Computed values

| Formula | System | Theory | Remark | Result |
|---|---|---|---|---|
| gaseous Hthd | name: 2,2,6,6-tetramethyl-3,5-heptanedione (enol) | ωB97M-V//ωB97X-D3(BJ) | - | vertical ionization energy 8.71 eV; AIE 8.31 eV |
| gaseous Si(SiH3)F | name: fluoro(silyl)silicon | ωB97M-V//ωB97X-D3(BJ) | - | vertical ionization energy 8.57 eV; AIE 8.19 eV |
| gaseous GaMe2(vinyl) | name: dimethyl(vinyl)gallium | ωB97M-V//ωB97X-D3(BJ) | not checked against measurements | vertical ionization energy 9.60 eV; AIE 8.64 eV |
| gaseous Pt(OAc)2 | name: bis(acetato)platinum | ωB97M-V//ωB97X-D3(BJ) | not checked against measurements | vertical ionization energy 9.00 eV; AIE 8.80 eV; adiabatic electron affinity (AEA) 1.43 eV |